Q: What does r2SCAN give for Ni4Co2FeMn in P4mm, no. 99?
A: The unit-cell parameter a is 3.493 Å and the c-axis length is 7.271 Å.

Q: What does TASK give for PbAt2 in R-3m, no. 166?
A: The electron effective mass is 0.29 m_e.

Task: estimate the rev-vdW-DF2 result for SnGeS3 in P21/c, no. 14.
Answer: electron effective mass 0.83 m_e

Task: estimate the MACE-MPA-0 (machine-learned potential) result for HfZr2Rh2NiAl3 in Amm2.
Answer: volume 16.7 A^3/atom